Calculated properties

cubic Ba₁₂Cu₆Al (space group Im3̄) | r²SCAN | quadrupole coupling size (Cu): 20.0 MHz | highest NQR line (Cu): 10.0 MHz | field gradient Vzz (Al): 0.00 ×10²¹ V/m²
monoclinic Sr₄RhGa (space group C2/c) | r²SCAN | field gradient's asymmetry (Rh): 0.06
cubic PbTe(111)/trigonal PtS₂(0001) | r2SCAN+rVV10 with HSE06 band edges (remark: this method missed its lab check) | conduction offset (film less substrate): -0.03 eV
trigonal La₄Mn₂As₅ (space group P3̄m1) | r2SCAN + SOC | orbital moments (spins along c, Mn): 0.013 μB | orbital moments (spins along a, Mn): 0.019 μB
trigonal YAlTeO₆ (space group P3̄1c), p-type conduction | HSE06 + SOC | Seebeck coefficient at 600 K (doping 1e+18 per cm³): 840 μV/K | Seebeck coefficient at 600 K (doping 1e+19 per cm³): 642 μV/K | Seebeck coefficient at 600 K (doping 1e+20 per cm³): 444 μV/K | Seebeck coefficient at 600 K (doping 1e+21 per cm³): 248 μV/K
hexagonal HfAu₂Zn₃ (space group P6/mmm), 197Au nuclear gamma resonance (NGR) spectrum | r²SCAN | quadrupole splitting (Au): -1.02 mm/s | field gradient Vzz (Au): -9.64 ×10²¹ V/m² | field gradient's asymmetry (Au): 0.00
tetragonal La₂CrC₂ (space group P4₂/mnm) | r2SCAN + SOC | magnetic anisotropy constant: 0.41 MJ/m³ | magnetic anisotropy energy: 0.22 meV per magnetic atom
tetragonal AlPSe₄ (space group P4̄2c), p-type conduction | HSE06 + SOC | highest power factor over relaxation time (300 K): 4.7 ×10¹⁰ W/(m K² s) | highest power factor over relaxation time (600 K): 10 ×10¹⁰ W/(m K² s) | highest power factor over relaxation time (900 K): 16 ×10¹⁰ W/(m K² s)